Simulation summary

PET-OMAD-S (machine-learned potential) gives ZrTiAs2Se2 in C2/c a transverse sound velocity vt of the polycrystalline aggregate of 3.072 km/s and a Debye temperature from elastic constants of 381.3 K.

PBEsol predicts that SrAu3Ni2 in P6/mmm has a transverse sound velocity vt of the polycrystalline aggregate of 2.058 km/s and a Debye temperature from elastic constants of 262.1 K.

MACE-MPA-0 (machine-learned potential) predicts that Ag2ZnSnS4 in Aem2 has a transverse sound velocity vt of the polycrystalline aggregate of 1.761 km/s and a Debye temperature from elastic constants of 205.8 K.

PET-MAD-S 1.6 (machine-learned potential) gives CaCu2SiSe3Te in Ama2 a transverse sound velocity vt of the polycrystalline aggregate of 1.850 km/s and a Debye temperature from elastic constants of 213.9 K.

PBEsol predicts that CdBi2O4 in C2/m has a transverse sound velocity vt of the polycrystalline aggregate of 1.582 km/s and a Debye temperature from elastic constants of 210.8 K.

PET-OMat-S (machine-learned potential) gives HfTi2MoC2N2 in P1 a transverse sound velocity vt of the polycrystalline aggregate of 4.389 km/s and a Debye temperature from elastic constants of 660.4 K.

PET-OMat-S (machine-learned potential) gives In2BiSe in Fd-3m a transverse sound velocity vt of the polycrystalline aggregate of 1.072 km/s and a Debye temperature from elastic constants of 117.9 K.

PET-OMat-S (machine-learned potential) gives La3Rh2ZnGa2 in Cm a transverse sound velocity vt of the polycrystalline aggregate of 1.373 km/s and a Debye temperature from elastic constants of 161.0 K.